hybrid DFT (HSE06) gives InAl4P3As2 in Imm2 a calculated minimum direct band gap of 2.266 eV.
optB86b-vdW predicts that lutetium tantalate (LuTaO4) in No. 63 has a calculated minimum direct band gap of 4.462 eV.